{"compound": "CaBiO₃", "space_group": "R3", "system": "pressurized to 10 GPa", "method": "r²SCAN+D3(BJ)-ATM", "static permittivity": 16}
{"compound": "ordered KBaAs₀.₇₅P₀.₂₅", "space_group": "P4̄3m", "method": "DFT (PBEsol)", "remark": "doubtful", "static permittivity": 11}
{"compound": "Cs₂SrOsO₆", "space_group": "Fm3̄m", "system": "in the unit cell of Rb₂SrOsO₆", "method": "r²SCAN+D3(BJ)", "static permittivity": 12}
{"compound": "ordered Sr₀.₅Ca₀.₅S₀.₅Se₀.₅", "space_group": "R3m", "method": "DFT (PBEsol)", "static permittivity": 12}
{"compound": "ordered CaAl₀.₅Ga₀.₅TaO₅", "space_group": "C2", "method": "r2SCAN meta-GGA", "static permittivity": 28}
{"compound": "spinel ZnGa₂O₄", "space_group": "Fd3̄m", "method": "r2SCAN meta-GGA", "static permittivity": 11, "lab value": "static permittivity = 9.8 (spinel, at 9 GHz, depends on ceramic density)"}
{"compound": "ordered Mg₀.₂₅Zn₀.₇₅Te₀.₅S₀.₂₅Se₀.₂₅", "space_group": "Amm2", "method": "DFT (PBEsol)", "remark": "doubtful", "static permittivity": 10}
{"compound": "PbCl₂", "space_group": "P2₁/m", "method": "r2SCAN meta-GGA", "static permittivity": 20, "lab value": "PbCl2 (Pnma): static permittivity = 33.5 (273 K, 0.5-3 MHz)"}
{"compound": "KY2NbO6", "space_group": "C2/m", "method": "r2SCAN meta-GGA", "static permittivity": 14}
{"compound": "KNaZnS₂", "space_group": "C2/c", "method": "DFT (PBEsol)", "static permittivity": 11}
{"compound": "ordered AlP₀.₂As₀.₄Sb₀.₄", "space_group": "Imm2", "method": "DFT (PBEsol)", "remark": "doubtful", "static permittivity": 12}
{"compound": "SiO₂", "space_group": "Cc", "system": "(010)-plane biaxial strain: +0.8%", "method": "r2SCAN meta-GGA", "static permittivity": 4, "lab value": "unstrained SiO2 (amorphous): static permittivity = 3.9 (298 K)"}